DFT results

DFT (r2SCAN) predicts that dhcp Al(0001) (P6₃/mmc, #194) (4.7-Å-thick slab) (remark: doubtful) has an electronic DOS in a window of about ±0.2 eV centered on the Fermi energy of 0.446 states/eV per atom.

MACE-MPA-0 (machine-learned potential) predicts that the neutral lithium self-interstitial (Liᵢ) in LiAlS₂ (P3m1, #156) (36-atom supercell, referenced to the pure elements) has a formation energy E_f of -1.02 eV.

rVV10 gives antimony replacing tellurium (Sb_Te) (site 2 of 4) in WMo₃Te₈ (P6̄m2, #187) (on 1 of 24 sublattice sites) a lattice parameter along the a axis of 3.603 Å, a lattice constant c of 28.20 Å, an average nearest-neighbor distance at the 3-coordinate dopant site of 2.777 Å and a relative variation of the volume per atom of -0.676 %.

DFT (PBE) gives a sheet of CdFeCl₄ (C2/m, #12) (1 monolayer) a vacuum work function of 5.26 eV.

DFT (PBE) gives cobalt replacing copper (Co_Cu) in AgCuS (Cmcm, #63) (+1.5% (001) epitaxial strain, dopant fraction 1/8) a ΔE_sub of 0.87 eV.

DFT (PBEsol) gives a neutral oxygen vacancy defect (Vac_O) (site 3 of 3) in NaLiTaNbO₆ (C2, #5) (30-atom supercell, referenced to the pure elements) (remark: doubtful: it includes the strain energy of another functional's geometry) a formation energy E_f of 5.85 eV.

HSEsol predicts that a neutral tungsten vacancy defect (Vac_W) in WMoS₂Se₂ (P6̄m2, #187) (24-site supercell) (remark: doubtful) has a total magnetization of the cell of 0.000 μ_B.

DFT (PBEsol) gives NbNO(110) (I4₁md, #109) (4.2-Å-thick slab) (remark: doubtful: it includes the strain energy of another functional's geometry) an E_surf of 1.62 J/m2.

MACE-MPA-0 (machine-learned potential) predicts that Ti₃Nb₃Al₂C₄ (P3m1, #156) has a Hill-averaged shear modulus G_H of 117.4 GPa, an E_Hill of 292.1 GPa, an elastic modulus C11 of 357.5 GPa, an elastic modulus C12 of 123.1 GPa, an elastic modulus C13 of 108.9 GPa and an elastic modulus C33 of 322.4 GPa.

PBE+D3(BJ) predicts that a sheet of CdI2-type HfS₂ (2 monolayers) has a harmonic average of the effective mass of holes over crystal directions of 0.260 m0.

DFT (PBEsol) predicts that aluminum replacing mercury (Al_Hg) (site 3 of 3) in Sr₃Ca₃Hg₄ (Amm2, #38) (doped with 12.5% aluminum) has an electronic DOS in a window of about ±0.4 eV centered on the Fermi energy of 0.884 states/eV per atom.

revTPSS predicts that neutral silicon on the iridium site (Si_Ir) in MgIr₂Si (Fm3̄m, #225) (32-site supercell) has an electronic DOS in a window of about ±0.4 eV centered on the Fermi energy of 0.277 states/eV per atom.

EAM (force field) gives NiFe(110) (P4/nmm, #129) (5.3-Å-thick slab) an E_surf of 1.83 J/m2.

r2SCAN+rVV10 gives Pt₂GeSi (Pmma, #51) (remark: doubtful: it includes the strain energy of another functional's geometry) a formation energy from the elements of -0.49 eV/atom.

DFT (PBEsol) gives the neutral lithium self-interstitial (Liᵢ) in Li₂CrO₄ (Cmcm, #63) (28-atom supercell, referenced to the pure elements) a formation energy E_f of -1.34 eV.

vdW-DF2 gives neutral tellurium on the titanium site (Te_Ti) in WTiS₂Te₂ (P6̄m2, #187) (24-atom supercell, referenced to the pure elements) (remark: doubtful: it includes the strain energy of another functional's geometry) a formation energy E_f of 3.80 eV.

DFT (PBEsol) gives a sheet of TaMoS₄ an electronic DOS in a window of about ±0.4 eV centered on the Fermi energy of 0.461 states/eV per atom.

AM05 predicts that BaSrZr₂O₆ (P4/mmm, #123) (remark: doubtful: it includes the strain energy of another functional's geometry) has a ΔH_mix relative to BaZrO₃ (Pm3̄m) and SrZrO₃ (Pm3̄m) of 1.343 meV per atom.

LAK predicts that KGaF₄(100) (I4̄m2, #119) (3.7-Å-thick slab) has a conduction band minimum below the vacuum level of 3.05 eV.

DFT (PBE) predicts that the (100) surface of Li7Sn2 (Cmmm) (9.7 Å film) has an E_surf of 0.62 J/m2.

PET-OMAD-S (machine-learned potential) gives ZrTiO₄ (I4₁/a, #88) (remark: doubtful: the cell and its end members may not have kept one structure) a ΔH_mix relative to ZrO₂ (P42/nmc) and TiO₂ (P42/nmc) of -53.80 meV per atom.

DFT (PBE) predicts that the (10-10) surface of HgZnSe2 (P63mc) (7.3 Å film) has an ionization energy of 5.43 eV.

PET-OMAD-S (machine-learned potential) predicts that platinum replacing palladium (Pt_Pd) in L10 ZnPd (P4/mmm, #123) (on 1 of 16 sublattice sites) has a ΔE_sub of -0.01 eV.

DFT (LDA) gives selenium replacing boron (Se_B) in CrB-type NbB (on 1 of 14 sublattice sites) an electronic DOS in a window of about ±0.4 eV centered on the Fermi energy of 0.315 states/eV per atom.